Calculated properties

With r2SCAN+rVV10, we obtain for Ag2HgSnTe2S2 [C2] a DOS-weighted average of E − E_VBM over occupied S 3p states of -3.30 eV.
Calculations on Ca2NiZn [R3m] with r2SCAN+rVV10 yield a density of states at the Fermi level of 0.59 per eV per atom.
Calculations on RhNpRuO6 [P-31c] with r²SCAN yield a cell volume per atom of 11.4 Å3/atom.
With r2SCAN shifted to the HSE06 gap, we obtain for Na3YBi2S6 [C2/m] a direct-transition absorption onset at α = 1 × 10⁴ cm⁻¹ of 3.28 eV, a theoretical excess of the optical onset over the energy gap of 0.52 eV, a direct-transition absorption onset at α = 10 × 10⁴ cm⁻¹ of 3.39 eV, a direct optical absorption coefficient α at λ = 589 nm of 0.00 per μm and an ideal solar cell efficiency for a 0.5 μm thick absorber with direct absorption only of 2.4 %.